Simulation summary

1. AlHg$_2$AgTe$_4$ (I$\bar{4}$2m), Pt incorporated on the Ag sublattice, 1 in 4: mBEEF (remark: doubtful: it includes the strain energy of another functional's geometry) ΔE$_{sub}$ 0.98 eV